First-principles data

amorphous Ga-Zn oxide (Ga:Zn = 1:1), O atom (neighbours Ga at 1.80 Å (which has 4 O), Ga at 1.84 Å (4 O), Zn at 1.96 Å (4 O)), defect-free, quenched sample 5, 1 eV broadening, energy scale calibrated to ZnO's measured peak; LAK with a full core hole on r2SCAN geometries (remark: not checked against measurements; a learned potential made the glass); O K-edge absorption intensity at the top of peak 1 of 2 (as a cross section) 1.14 Mb; O K-edge XAS peak cross-section (peak 2 of 2) 0.70 Mb
bare (10-10)-oriented wurtzite ZnO substrate, reaction AlMe2(OiPr) → AlMe(OiPr)* + Me* (dissociative adsorption), in-plane supercell area 1.34 nm²; ωB97M-V//r2SCAN+rVV10 (remark: r2SCAN+rVV10 missed its lab check on barriers); Ea from the adsorbed state 0.22 eV; ETS relative to separated reactants -3.07 eV; reverse activation energy 0.63 eV
amorphous gallium-zinc oxide (1:5 Ga:Zn), O atom (neighbours Ga at 1.83 Å (which has 4 O), Zn at 2.00 Å (4 O), Zn at 2.01 Å (4 O), Zn at 2.30 Å (5 O)), undefected host, quenched structure no. 1, broadening width 1 eV, energies corrected to reproduce the experimental peak in ZnO; LAK with a full core hole on r2SCAN geometries (remark: not checked against measurements; a learned potential made the glass); O K-edge absorption intensity at the top of peak 1 of 2 (as a cross section) 1.06 Mb; O K-edge XAS peak cross-section (peak 2 of 2) 0.75 Mb
tetragonal HfO2 (P42/nmc) with cation sites 3.12% occupied by Sr and O sites 1.56% vacant for compensation and 3.12% vacant uncompensated, zero stress, one Hf31SrO61 special quasirandom structure (SQS); r2SCAN+rVV10 (remark: the tetragonal cell is distorted, and is tetragonal only on average); mean net Bader charge of Sr 1.60 e; mean net Bader charge of Hf 2.65 e; mean net Bader charge of O -1.37 e
S at the (20-21)[1-210] symmetric tilt grain boundary in hcp Ru, 1.39 solute atoms per nm²; DFT (PBEsol) (remark: the same calculation in r2SCAN missed its lab check); energy change on moving the solute from its most stable bulk Ru site to the most stable segregation site (negative if bound) -1.59 eV
bare Ir(111) surface, O atom (in C2CoNO3; bonded to C; O-C 1.17 Å) of reacted Co(CO)3(NO) (split into C2CoNO3 (on Ir) and CO (on Ir)), surface coverage 0.98 nm⁻²; r2SCAN ΔSCF on r2SCAN+rVV10 geometries (remark: not checked against measurements; other products may be lower); O 1s binding energy shift relative to O bonded to C in gas-phase Co(CO)3(NO) (work function of the adsorbate-free surface added) -3.57 eV; O 1s BE shift, initial-state part (adsorbate-free surface WF added, reference: O bonded to C in gas-phase Co(CO)3(NO)) -0.64 eV; O 1s BE shift due to final-state effects, referenced to O bound to C in Co(CO)3(NO) vapor (WF of the adsorbate-free surface added to the BE) -2.93 eV
CuYP2S6 monolayer isostructural with monolayer CuInP2S6, without the polar distortion, lattice held at that of the polar form; HSE06 on r2SCAN+rVV10 geometries (remark: not checked against measurements); energy measured from the polar state 167.00 meV per 10-atom cell
HfO2 (amorphous, 6.7 surface OH per nm²), O atom (bonded to C and Ti, and to Hf of the surface; one of 3 alike) of intact adsorbed Ti(OMe)4, surface coverage 0.84 nm⁻²; r2SCAN on r2SCAN+rVV10 geometries (remark: one small patch, and a learned potential made the glass; a bond of the surface opens); O Bader charge (ground state) -1.19 e; atoms-in-molecules (AIM) charge on O with the core vacancy present and its charge counted -0.72 e; increase in the adsorbate's Bader electron population with the core hole (an overestimate of the charge transfer) 0.22; initial-state O 1s CLS range over like atoms (max − min) 0.29 eV
H-terminated Si(111) (apart from the reaction site), band of the symmetric Si-H stretch of SiH3 bonded to Si (2 modes per cell) at the reacting site after the step Si2H6(g) → SiH3* + SiH3* (at two neighbouring top atoms (bare Si and bare Si)), 1.2 nm² per periodic cell; rev-vdW-DF2 (remark: the product may have lower forms); intensity-weighted centroid of the harmonic frequencies 2127 cm-1
amorphous gallium-zinc oxide (2:1 Ga:Zn), Ga atom (bonded to 5 O at 1.89 to 2.00 Å), quenched structure 8, no defects; LAK on r2SCAN geometries (remark: such values missed their lab check; a learned potential made the glass); ⁷¹Ga QCC (C_Q) 16.4 MHz
an O vacancy with added N near the interface of monoclinic HfO2(001) on amorphous SiO2, 2.5 Å into the monoclinic HfO2 from interface 1; HISS (remark: one site in one model; the same calculation in HSE06 missed its lab check); Fermi level above the monoclinic HfO2 VBM at which charge states +2 and -1 have equal formation energy 2.27 eV
RuAl(110) slab, initially bare, with O surface coverage of 4.0 atoms per square nanometre, removal of one surface atom as AlO(g), 1.00 nm² slab cell; RPBE//r2SCAN+rVV10 (remark: not checked against measurements; a rebuilt layer, which a real surface needn't reach; an upper bound; r2SCAN+rVV10's magnetism here may be an artefact); E_removal (easiest site found, any ligands from the surface) 7.01 eV
bare Cu(111) surface, C atom (in C11H10Co2O5; bonded to O and Co, and to Cu of the surface; C-O 1.16 Å, C-Co 1.76 Å, C-surface Cu 2.19 Å; one of 2 alike) of the adsorbed product of the step CCTBA → CO* + C11H10Co2O5* (CCTBA dissociates at its Co-C bond), surface coverage 1.14 nm⁻²; r2SCAN ΔSCF on r2SCAN+rVV10 geometries (remark: not checked against measurements; the product may have lower forms); core-level C 1s binding-energy shift (relative to C bonded to O and Co in gaseous CCTBA, a mean over 6 such atoms, after adding the adsorbate-free surface's work function) -2.45 eV; initial-state part of the C 1s shift (relative to C bonded to O and Co in gaseous CCTBA, a mean over 6 such atoms, after adding the adsorbate-free surface's work function) 0.05 eV; final-state (screening) part of the C 1s shift (relative to C bonded to O and Co in gaseous CCTBA, a mean over 6 such atoms, after adding the adsorbate-free surface's work function) -2.50 eV
C (Fd-3m), Ti on C's site, charge +1, spin 1/2, about C1 symmetry; PBEsol on HSE06 geometries; sum of C atomic spin populations 0.85 electrons; sum of Ti atomic spin populations 0.15 electrons
the reaction Al(C2H5)3* → Al(C2H5)2* + C2H5* on Al/Sc-terminated Al3Sc(111) precovered with 6.9 Cl per nm², 1.16 nm² cell; harmonic transition-state theory on rev-vdW-DF2 (remark: this method missed its lab check on clean surfaces' barriers; the layer rearranges into a higher form than its reference, and a lower one may exist; any barrier to entering the layer is left out; may be too fast, as any rise to the separated fragments isn't counted); log10 of the reactive sticking coefficient at 300 °C, neglecting site blocking by the layer -4.9
AlH3(N(CH3)3) adsorbed on Mo(110) precovered with 10.7 F per nm², 1.12 nm² cell; rev-vdW-DF2 (remark: this method missed its lab check on clean surfaces; the layer rearranges into a higher form than its reference, and a lower one may exist; an adsorbed state may be short-lived; it may split as it lands; the layer has a lower arrangement that the search missed); coverage-induced change in adsorption energy from the clean surface (positive if weaker) 0.17 eV
short-circuited IrO2(100)/Hf0.5Zr0.5O2(001)/IrO2(100) capacitor with a polar Pca2_1 film and O-terminated electrodes, 8 cation planes thick, ordered alloy, rutile IrO2 strained to fit the film, abrupt single-domain model, polarization counted from cubic fluorite, with 1 O added for each outermost cation at its top interface, polarized away from the top interface; LDA on r2SCAN+rVV10 geometries (remark: the same calculation in HSE06 missed its lab check; the film became distorted at an interface); conduction-band offset from the electrode Fermi level (P away from the interface) 3.31 eV; electron barrier Φe at the interface with positive bound polarization charge 1.42 eV; Φp (P pointing away from the interface) 0.69 eV; EF − EV at the interface that the polarisation points towards 2.59 eV
B at the Σ11 (113)[1-10] symmetric tilt grain boundary in fcc Ag, one solute atom per 0.70 nm²; DFT (PBEsol) (remark: only its sign in r2SCAN was checked against measurements); change in ideal work of separation per segregant atom, Rice-Wang thermodynamic model, segregant at its most favourable site on either fracture surface (negative if embrittling) 0.39 eV
Zr at the coincidence interface of Mo(110) with Ru(0001), one solute atom per 1.05 nm², matched at 15:16 surface cells, rotated by 24.7°, Ru strained by 3% and 0.9%; r2SCAN meta-GGA (remark: this method missed its lab check; an idealized interface, with no sites tried inside the Ru); Rice-Wang change in work of separation per solute atom, solute on the Ru fracture surface (negative if embrittling) -0.39 eV; change in work of separation per area for cleavage that leaves the solute on ruthenium -0.06 J m-2
atomic O on Si-terminated tetragonal WSi2(112) with 14.5 O per nm² preadsorbed, slab cell with a surface area of 1.24 nm²; optB88-vdW//rev-vdW-DF2 (remark: the same calculation in rev-vdW-DF2 missed its lab check on clean surfaces; the surface itself rearranges; the layer rearranges into a higher form than its reference, and a lower one may exist; the layer has a lower arrangement that the search missed; may include a further rebuilding of the surface); formation energy (reference species: H2O(g), H2(g)) -1.55 eV; coverage-induced change in adsorption energy from the clean surface (positive if weaker) -0.48 eV
Co (#225), Cu_Co-O_i pair, 108-site supercell, pair separation 3.05 Å, 3 common host neighbors, O coordinated by 6 Co; r2SCAN meta-GGA; change in relaxation volume upon pair formation 0.0 Å³; greatest distance moved by a host atom 0.18 Å; q_Bader(Cu) -0.15 e; closest Cu-Co contact 2.49 Å; distance of the copper atom from its nominal lattice position 0.02 Å; q_Bader(O) -1.17 e
the gas-phase protolysis Ti(CH3O)2Br2 + CH3OH → Ti(CH3O)3Br + HBr; PW6B95-D3(BJ)//ωB97X-D3(BJ) (remark: the same calculation in ωB97M-V missed its lab check on transition metals' reaction enthalpies); enthalpy change from reactants to products at 298 K 17.8 kJ mol⁻¹
amorphous indium-gallium oxide (2:1 In:Ga), In atom (bonded to 6 O; to 5 O without the defect; 3.71 Å from the defect) at an O vacancy holding two H (charge 0; as two H on metals; the missing O was bonded to 2 In and 1 Ga; nearest metals Ga at 1.9 Å, In at 2.0 Å, In at 2.1 Å, In at 3.4 Å and In at 3.8 Å); LAK on r2SCAN geometries (remark: such values missed their lab check, which had only other elements; a learned potential made the glass; the structure isn't a minimum in HSE06; includes a lasting rearrangement of the glass); quadrupole coupling constant C_Q of ¹¹⁵In 370 MHz
clean nickel (111) surface, ordered monolayer of the phosphonic acid C2H7O3P (R-PO(OH)2 → RPO3H* + ½ H2, R = ethyl); rev-vdW-DF2 (remark: this kind of calculation missed its lab check); grafting density giving the lowest per-molecule energy (of 3.21, 3.85 and 4.81) 4.81 molecules/nm²
amorphous indium-gallium oxide (1:2 In:Ga), In atom (neighbours O at 2.08, 2.10, 2.14, 2.17 and 2.34 Å; nearest metal Ga at 2.98 Å; 2.14 Å from the defect) at an O vacancy (charge +2; the missing O was bonded to 2 In and 1 Ga; nearest metals Ga at 2.0 Å, In at 2.1 Å, In at 2.5 Å, In at 3.0 Å and In at 3.2 Å); HSE06 on r2SCAN geometries (remark: such values missed their lab check, which had only other elements; a learned potential made the glass); quadrupole coupling constant C_Q of ¹¹⁵In 326 MHz; asymmetry parameter η of the electric field gradient tensor 0.24
Ta4N5 (#87), V_Ta–H complex, hydrogen with 1 N in its first coordination shell; r2SCAN meta-GGA; closest H-N contact 1.04 Å; offset of the hydrogen atom from the closest occupied nitrogen site (perfect-crystal position) 1.01 Å; distance from H to the nearest Ta vacancy 1.5 Å
YAG (Y3Al5O12), Cu replacing Al, at the 16a Wyckoff position with 6 O nearest neighbours, average distance 1.92 Å; DD-RSH-CAM (remark: less sure for a partly filled d or f shell; the carriers may be the host's own; a charge may not be stable; the host's gap may be too wide; this method missed its lab check); (2+/+) defect level above the top of the valence band 0.88 eV; (2+/+) defect level below the bottom of the conduction band 7.20 eV
Si-H bond oxidation by H2O2 together with F⁻ in water, with the SiH2(SiH3)-H cluster representing silicon, nonconcerted oxidation, 3 additional explicit H₂O, 1 M preformed etchant complex; ωB97M-V/SMD//B3LYP-D4 (remark: this method missed its lab check; the change with temperature is unreliable); effective activation Gibbs energy at 80 °C (maximum rise above the lowest preceding minimum, reactants included) 134.0 kJ mol⁻¹; log10 k (Eyring, per bond, k in s⁻¹, 80 °C, 1 M preassociated etchant) -6.9
Ni/Si-terminated NiSi(111) precovered with 1.9 (EtCp) per nm², with SiH2I adsorbed, slab cell with a surface area of 1.54 nm²; RPBE//rev-vdW-DF2 (remark: the same calculation in rev-vdW-DF2 missed its lab check on clean surfaces; the clean surface's cell may differ in width); coverage-induced change in adsorption energy from the clean surface (positive if weaker) 0.05 eV
gas-phase dissociative electron attachment e⁻ + MoF5(hmds) → MoF4(hmds)⁻ + F, hmds: bis(trimethylsilyl)amido; r2SCAN-D4//ωB97X-D3(BJ) (remark: not checked against measurements); minimum energy thermochemically required for the reaction at 0 K 1.41 eV
the aqueous equilibrium [Ti(C6H7O7)(OH)(H2O)3]²⁺ ⇌ [Ti(C6H6O7)(OH)(H2O)2]⁺ + H2O + H⁺, ligand, in any protonation state: citrate; ωB97M-V/SMD//B3LYP-D4 with no outer waters and a literature proton hydration energy (remark: this method missed its lab check; the method's mean absolute error on like measurements is 4.1 log units); −log₁₀ Ka (T = 25 °C) -10.8; ΔrG° at 25 °C -61.4 kJ mol⁻¹
a-InGaZnO (In:Ga:Zn = 2:1:3), O atom (neighbours Zn at 1.91 Å (which has 4 O), Zn at 1.92 Å (4 O), Zn at 1.98 Å (4 O), Zn at 2.07 Å (4 O)), undefected host, quenched structure no. 4, broadening width 1 eV, energies corrected to reproduce the experimental peak in ZnO; r2SCAN with half a core hole (remark: such values missed their lab check; a learned potential made the glass); rising-edge energy at 0.25 Mb in the O K-edge absorption spectrum 532.03 eV; centroid energy of the O K-edge absorption spectrum between 528 and 548 eV 539.01 eV; energy of the 1st of 2 peaks in the oxygen K-edge X-ray absorption spectrum 535.3 eV; O K-edge XAS peak position (peak 2 of 2) 540.8 eV